{"formula": "monoclinic HfVS₄", "sg": "Pc", "xc": "mBJ", "largest spin moment on one atom [μB]": 1.051}
{"formula": "rhombohedral NiClI", "sg": "R3m", "xc": "PBE+D3(BJ)", "largest spin moment on one atom [μB]": 1.354, "shear modulus (Hill average) [GPa]": 14.86, "Young's modulus (Hill average) [GPa]": 37.74, "elastic constant C11 [GPa]": 79.55, "elastic constant C12 [GPa]": 23.55, "elastic constant C13 [GPa]": 9.80}
{"formula": "spinel cadmium chromium selenide", "xc": "mBJ", "largest spin moment on one atom [μB]": 2.860}
{"formula": "tetragonal chromium niobate (CrNbO₄)", "sg": "I4₁md", "case": "(110) facet, 4.7 Å thick film", "xc": "DFT (PBE)", "largest spin moment on one atom [μB]": 2.275}